First-principles data

Formula; Functional; Remark; Binding energy (neutral defects, > 0 is attractive) [eV]
Re on Mo's site beside O on S's site in free-standing monolayer 2H-MoS2; rev-vdW-DF2; not checked against measurements; -0.12
P substituting for Se beside an empty Se site in the other Se sublayer of an unsupported 2H-WSe2 monolayer; r2SCAN+rVV10; not checked against measurements; 0.17